Calculated properties

We ran r2SCAN+rVV10 on C₂H₄ adsorbed on a bare MgO(100) slab (molecular adsorbate, areal density 0.71 nm⁻²) and found that its shortest adsorbate-surface C(ads)···Mg(surf) contact (non-bonded) is 2.91 angstrom, its largest change in carbon-carbon bond length on adsorption is 0.003 angstrom and its maximum adsorption-induced C–H bond length change is -0.001 angstrom.